Simulation summary

We ran CHGNet 0.3.0 (machine-learned potential) on HfTaN2(11-20) (space group P-6m2) (thickness t = 7.5 Å) and found that its surface formation energy is 1.09 J/m^2.
We ran DFT-PBEsol on the (11-20) surface of TiNbAlC (space group P-3m1) (7.7 Å film) and found that its surface formation energy is 2.79 J/m^2.
When GeSiO4(100) (space group Cmmm) (thickness t = 12.1 Å) is calculated with PBE+D3(BJ) (remark: doubtful: it includes the strain energy of another functional's geometry), the surface formation energy is 1.42 J/m^2.
We ran DFT-PBE on TaSi2(001) (space group Fddd) (thickness t = 13.0 Å) and found that its surface formation energy is 2.21 J/m^2.
We ran WC on ZrGa2-type TiAl2(010) (thickness t = 12.1 Å) (remark: doubtful: it includes the strain energy of another functional's geometry) and found that its surface formation energy is 1.71 J/m^2.
We ran DFT-PBE on GeSnSTe(11-20) (space group R3m) (thickness t = 4.2 Å) and found that its surface formation energy is 0.13 J/m^2.
We ran DFT-PBE on AuZr2(001) (space group I4/mmm) (thickness t = 5.7 Å) (remark: doubtful: it includes the strain energy of another functional's geometry) and found that its surface formation energy is 2.12 J/m^2.
When TiPdSi2(100) (space group Pmn21) (thickness t = 5.9 Å) is calculated with DFT (LDA) (remark: doubtful: it includes the strain energy of another functional's geometry), the surface formation energy is 1.51 J/m^2.
We ran DFT-PBEsol on the (001) surface of B20 MnSi (space group P213) (8.9 Å film) and found that its surface formation energy is 2.45 J/m^2.
When the (10-10) surface of AgAl (space group R-3m) (4.2 Å film) is calculated with EAM (force field), the surface formation energy is 1.14 J/m^2.
When Zn5S3Se2(11-20) (space group R3m) (thickness t = 5.8 Å) is calculated with DFT-PBE (remark: doubtful: it includes the strain energy of another functional's geometry), the surface formation energy is 0.37 J/m^2.
We ran PBE+D4 on AlCu(001) (space group Pmmn) (thickness t = 20.7 Å) (remark: doubtful: it includes the strain energy of another functional's geometry) and found that its surface formation energy is 1.81 J/m^2.